Computed values

r2SCAN with HSE06 band edges predicts that N_{O} in BaAs2O6 [C2/c] (8f lattice site located at 0.18, 0.38, 0.04) has a number of unpaired electrons in the +3 charge state of 0.00, a number of unpaired electrons in the +2 charge state of 1, a number of unpaired electrons in the +1 charge state of 0.00, a number of unpaired electrons in the 0 charge state of 1 and a number of unpaired electrons in the -1 charge state of 0.00.
r2SCAN+rVV10 with HSE06 band edges gives Li_{Mg} in MgCdSe2 [R3m] (remark: further charges may be stable) a number of unpaired electrons in the 0 charge state of 1 and a number of unpaired electrons in the -1 charge state of 0.00.
r2SCAN with HSE06 band edges predicts that V_{F} in BaTi2F10 [C2/c] (8f lattice site located at 0.08, 0.36, 0.55) (remark: further charges may be stable; Its formation energy is below zero at every Fermi level, so either the crystal takes up this defect in bulk, or a competing phase that would limit it isn't listed) has a number of unpaired electrons in the +1 charge state of 0.00 and a number of unpaired electrons in the 0 charge state of 1.
r2SCAN with HSE06 band edges predicts that V_{Si} in Ag10Si4O13 [P-1] (Wyck. 2i, x/a = 0.22, y/b = 0.58, z/c = 0.75) has a number of unpaired electrons in the 0 charge state of 2 and a number of unpaired electrons in the -1 charge state of 1.
r2SCAN with HSE06 band edges gives Mg_{Si} in 4H-SiC [P6_3mc] (2a site at (0, 0, 0)) (remark: further charges may be stable) a number of unpaired electrons in the -1 charge state of 1 and a number of unpaired electrons in the -2 charge state of 0.00.
r2SCAN with HSE06 band edges predicts that N_{O} in B-Nb2O5 (8f lattice site located at 0.11, 0.45, 0.97) has a number of unpaired electrons in the +3 charge state of 0.00, a number of unpaired electrons in the +2 charge state of 1, a number of unpaired electrons in the +1 charge state of 0.00 and a number of unpaired electrons in the -1 charge state of 0.00.
r2SCAN with HSE06 band edges predicts that Zn_{In} in stannite-type CuZn2InS4 (remark: further charges may be stable) has a number of unpaired electrons in the 0 charge state of 1 and a number of unpaired electrons in the -1 charge state of 0.00.
r2SCAN+rVV10 with HSE06 band edges gives Sn_{In} in In2GaF5 [C2/c] (remark: further charges may be stable) a number of unpaired electrons in the +1 charge state of 0.00 and a number of unpaired electrons in the 0 charge state of 1.
r2SCAN with HSE06 band edges gives Li_{Ca} in CaTa2O(P4O13)(P2O7) [C2/m] (remark: further charges may be stable) a number of unpaired electrons in the 0 charge state of 1 and a number of unpaired electrons in the -1 charge state of 0.00.
r2SCAN with HSE06 band edges gives N_{O} in SiO2 [Cc] (4a site at (0.44, 0.44, 0.02)) a number of unpaired electrons in the +1 charge state of 2, a number of unpaired electrons in the 0 charge state of 1 and a number of unpaired electrons in the -1 charge state of 0.00.
r2SCAN with HSE06 band edges predicts that Cl on O's site in Ca4Al6O13 [I-43m] (site 2a at 0 0 0) has a number of unpaired electrons in the +1 charge state of 0.00, a number of unpaired electrons in the 0 charge state of 1 and a number of unpaired electrons in the -1 charge state of 0.00.
r2SCAN+rVV10 with HSE06 band edges gives Mg_{Y} in Y2Se3 [Fddd] (16g site at (0.12, 0.12, 0.04)) (remark: further charges may be stable) a number of unpaired electrons in the 0 charge state of 1 and a number of unpaired electrons in the -1 charge state of 0.00.
r2SCAN with HSE06 band edges predicts that Cd_{Ge} in chalcopyrite CdGeP2 has a number of unpaired electrons in the 0 charge state of 0.00, a number of unpaired electrons in the -1 charge state of 1 and a number of unpaired electrons in the -2 charge state of 0.00.
r2SCAN with HSE06 band edges predicts that Nb on Hf's site in CuInHfS4 [Imma] has a number of unpaired electrons in the +1 charge state of 0.00, a number of unpaired electrons in the 0 charge state of 1 and a number of unpaired electrons in the -1 charge state of 2.
r2SCAN+rVV10 with HSE06 band edges predicts that Sb_{i} in Ga4Sb3As [P-43m] (remark: further charges may be stable) has a number of unpaired electrons in the +3 charge state of 0.00, a number of unpaired electrons in the 0 charge state of 1 and a number of unpaired electrons in the -1 charge state of 0.00.
r2SCAN with HSE06 band edges gives Ru_{i} in LiMg2RuH7 [P6_3/mmc] a number of unpaired electrons in the -4 charge state of 0.00.
r2SCAN+rVV10 with HSE06 band edges predicts that Cd vacancy in HgCd3Cl8 [R-3m] has a number of unpaired electrons in the +1 charge state of 1, a number of unpaired electrons in the 0 charge state of 0.00, a number of unpaired electrons in the -1 charge state of 1 and a number of unpaired electrons in the -2 charge state of 0.00.
r2SCAN with HSE06 band edges gives Pb_{Tl} in LiTlNd2Mo4O16 [C2/c] (remark: further charges may be stable; Its formation energy is below zero at every Fermi level, so either the crystal takes up this defect in bulk, or a competing phase that would limit it isn't listed) a number of unpaired electrons in the +1 charge state of 0.00 and a number of unpaired electrons in the 0 charge state of 1.
r2SCAN with HSE06 band edges gives Vac_{V} in Sr2VN3 [C2/c] (remark: further charges may be stable) a number of unpaired electrons in the +3 charge state of 0.00, a number of unpaired electrons in the +1 charge state of 0.00, a number of unpaired electrons in the 0 charge state of 1, a number of unpaired electrons in the -2 charge state of 1 and a number of unpaired electrons in the -3 charge state of 0.00.
r2SCAN+rVV10 with HSE06 band edges gives F_{O} in WO2Cl2 [Pmc2_1] (2a site at (0, 0.49, 0.48)) (remark: further charges may be stable; Its formation energy is below zero at every Fermi level, so either the crystal takes up this defect in bulk, or a competing phase that would limit it isn't listed) a number of unpaired electrons in the +1 charge state of 0.00 and a number of unpaired electrons in the 0 charge state of 1.
r2SCAN with HSE06 band edges gives V_{O} in Lu2WO6 [P2/c] (4g site at (0.35, 0.03, 0.07)) (remark: further charges may be stable) a number of unpaired electrons in the +2 charge state of 0.00, a number of unpaired electrons in the +1 charge state of 1 and a number of unpaired electrons in the 0 charge state of 0.00.
r2SCAN with HSE06 band edges predicts that Nb_{i} in stibiocolumbite (NbSbO4) (remark: further charges may be stable) has a number of unpaired electrons in the +5 charge state of 0.00, a number of unpaired electrons in the 0 charge state of 1 and a number of unpaired electrons in the -1 charge state of 0.00.
r2SCAN with HSE06 band edges gives Ti_{Mg} in karrooite (MgTi2O5) (remark: further charges may be stable) a number of unpaired electrons in the +2 charge state of 0.00 and a number of unpaired electrons in the +1 charge state of 1.
r2SCAN with HSE06 band edges gives Si_{B} in RbNa2BO3 [Pmmn] a number of unpaired electrons in the +1 charge state of 0.00, a number of unpaired electrons in the 0 charge state of 1 and a number of unpaired electrons in the -1 charge state of 0.00.